Q: What does r²SCAN+rVV10 give for NaCuS in P63/mmc?
A: The calculated Kane energy at the minimum direct band gap is 3.03 eV.

Task: estimate the r²SCAN+rVV10 result for Ba1 Ca1 I1 N1 in R3m.
Answer: calculated Kane energy at the minimum direct band gap 0.28 eV